compound & space group & theory & result \\
\hline
rhombohedral InGaCr$_{2}$O$_{6}$ & R3 & r2SCAN+U shifted to the HSE06 gap & ordinary refractive index at 589 nm 2.14; refractive index along the c axis at 589 nm 2.13 \\
TaCoB3 & Cmcm & r²SCAN & partial DOS of Ta 5d states at E$_{F}$ per eV and Ta atom 0.36; partial DOS of Co 3d states at E$_{F}$ per eV and Co atom 0.58; partial DOS of B 2p states at E$_{F}$ per eV and B atom 0.070 \\
Mg3CuZn2 & Cmmm & r²SCAN & D(E$_{F}$) 0.30 per eV per atom \\
monoclinic Li$_{2}$USnSe$_{4}$ & P2/m & r²SCAN & site-projected magnetic moment of U 2.02 Bohr magnetons \\
monoclinic Pd$_{5}$Ge$_{2}$ & C2/c & r²SCAN & elastic constant C$_{11}$ 190 GPa; elastic constant C$_{12}$ 128 GPa; elastic constant C$_{13}$ 107 GPa; elastic constant C$_{22}$ 202 GPa; elastic constant C$_{23}$ 148 GPa; elastic constant C$_{33}$ 181 GPa \\
monoclinic CaBi(BF$_{4}$)F$_{6}$ & P2$_{1}$/c & r²SCAN & E above hull 0.0 meV per atom; atomization energy per atom 4.38 eV per atom; density 4.13 g/cm^3; formation energy with SOC -2.855 eV per atom \\
Ba2ScSbO6 & Fm-3m & r²SCAN & incompressibility 154 GPa \\
tetragonal LaZn$_{6}$Ga$_{2}$ & P4/mmm & r²SCAN & absorptive part of the interband relative permittivity at 3 eV 20; absorptive part of the interband relative permittivity at 5 eV 4.0 \\
SrPdIn2Sn & I4mm & r²SCAN & V$_{zz}$(Sr) 3.95 ×10²¹ V/m²; Sr-site field-gradient asymmetry parameter 0.00; modulus of the strontium nuclear quadrupole coupling e²Qq/h 29.1 MHz; highest-frequency Sr NQR line 4.86 MHz; V$_{zz}$(Pd) -3.54 ×10²¹ V/m²; Pd-site field-gradient asymmetry parameter 0.00 \\
orthorhombic Zr$_{3}$RhN & Cmcm & r²SCAN & unscreened plasma energy of the conduction electrons 3.19 eV; smallest principal Drude plasma energy ħω_p 2.79 eV; lowest bulk plasmon energy 14.27 eV; −Re(ε)/Im(ε) at a wavelength of 633 nm 0.15; solar absorptance α$_{s}$ (opaque) 44 %; VLT (10 nm film) 28 % \\
orthorhombic La$_{2}$Zn$_{3}$Al$_{5}$ & Ibam & r²SCAN & n(Al 3p) per atom summed over filled states 2.5; mean energy of the filled aluminum 3p states measured from the Fermi level -3.00 eV \\
MgScO(BO3) & Pmc21 & r²SCAN & hole effective mass along the b axis 4.7 m0; effective mass of holes in the a direction 10 m0; m$_{h}$* along c 20 m0 \\